Computed values

Calculations on Ge-Sn bond oxidation in an aqueous medium with HO₂⁻ as the oxidant (GeSn represented by a GeF₃-SnH₃ cluster) (explicit solvation by 3 extra waters, 1 molar etchant, oxidation in more than one elementary step) with ωB97M-V/SMD//B3LYP-D4 (remark: this method missed its lab check; probably too high, as this functional overestimates saddles with a long O-O bond) yield an electronic energy of the fifth transition state relative to the separated reactants (Ge-O forms, O-O breaks and H transfer) of -31.6 kJ/mol.